Simulation summary

1. clean (110)-oriented GaAs surface, C atom (bonded to 2 O and C) of intact adsorbed acetic acid, adsorbate coverage of 0.74 per nm²: PBEsol ΔSCF on r²SCAN+rVV10 geometries (remark: not checked against measurements; less sure, as electrons probably drifted into a level that the hole pulls down) C 1s core-level shift with respect to C bound to 2 O and another C in gaseous AcOH -1.81 eV
2. gaseous TaO2F, name: fluorodioxotantalum: ωB97M-V without VV10//ωB97X-D3(BJ) (remark: not checked against measurements) mean static electronic polarizability ⟨α⟩ 5.99 Å³